Calculated properties

N on O's site in a stack of monoclinic HfO2(001) between TaC(001) electrodes, 9.1 Å from the electrode's outer plane at interface 1, in the monoclinic HfO2, at a site bonded to 3 Hf, 7.5×10¹³ per cm²
functional: r2SCAN meta-GGA
remark: one site in one model
formal charge state of the defect at the electrode's EF: -1 e
ΔN_Bader of the electrode due to the defect (positive for electrons gained): -0.36
net Bader charge of the N atom: -1.68 e
nearest-neighbour distance of the N atom (N–Hf): 1.99 Å

an O vacancy in a stack of monoclinic HfO2(010) between TiN(001) electrodes with 7.5 more O per nm², 6.7 Å from the electrode's outer plane at interface 2, in the monoclinic HfO2, at a site bonded to 3 Hf, 9.4×10¹³ per cm²
functional: LAK
remark: one site in one model
formal charge state of the defect at the electrode's EF: 2 e
ΔN_Bader of the electrode due to the defect (positive for electrons gained): 0.76